With PBEsol, we obtain for wurtzite MgTe (P63mc) (-4.5% biaxial strain in the (0001) plane, other dimensions held) a lowest optical phonon at the zone centre (negative if imaginary) of 20.58 cm⁻¹, a mean electronic relative permittivity of 5.664, a long-wavelength refractive index (mean over directions) of 2.380 and a birefringence (extraordinary less ordinary index) of 0.027.

With SevenNet-l3i5 (machine-learned potential), we obtain for NaGaOS (P3m1) a lowest optical phonon at the zone centre (negative if imaginary) of -37.63 cm⁻¹.

With PBE, we obtain for KAuSeO6 (P312) (at 4 GPa) a lowest optical phonon at the zone centre (negative if imaginary) of 130.5 cm⁻¹, a mean electronic relative permittivity of 5.169 and a long-wavelength refractive index (mean over directions) of 2.273.

Calculations on L12 Pt3Al with CHGNet 0.3.0 (machine-learned potential) yield a lowest optical phonon at the zone centre (negative if imaginary) of 41.80 cm⁻¹.

With r²SCAN, we obtain for defect chalcopyrite CdIn2Te4 (I-4) a lowest optical phonon at the zone centre (negative if imaginary) of 46.74 cm⁻¹, a mean electronic relative permittivity of 8.202 and a long-wavelength refractive index (mean over directions) of 2.864.

With SevenNet-0 (machine-learned potential), we obtain for Y2CdSe4 (P3m1) (at 1 GPa) a lowest optical phonon at the zone centre (negative if imaginary) of -27.94 cm⁻¹.

With SevenNet-l3i5 (machine-learned potential), we obtain for α-GeTe (R3m) (at 3 GPa) a lowest optical phonon at the zone centre (negative if imaginary) of 75.26 cm⁻¹.

With MACE-MPA-0 (machine-learned potential), we obtain for LiCaCu4 (Cmmm) a lowest optical phonon at the zone centre (negative if imaginary) of 87.43 cm⁻¹.

With PBE, we obtain for Na3BrI2 (P-3m1) a lowest optical phonon at the zone centre (negative if imaginary) of 43.13 cm⁻¹ and a mean electronic relative permittivity of 3.194.

With PBEsol, we obtain for SnSiO4 (P21) a lowest optical phonon at the zone centre (negative if imaginary) of -29.78 cm⁻¹.

With MACE-MPA-0 (machine-learned potential), we obtain for Rh3Si2 (P-3m1) (under biaxial strain of +2% in the (0001) plane, other dimensions fixed) a lowest optical phonon at the zone centre (negative if imaginary) of 157.2 cm⁻¹.

With MACE-MPA-0 (machine-learned potential), we obtain for NaAgH2O2 (Pm) (remark: doubtful: it relaxed to a cell whose proportions differ from the given one's by over 8%) a lowest optical phonon at the zone centre (negative if imaginary) of -121.7 cm⁻¹.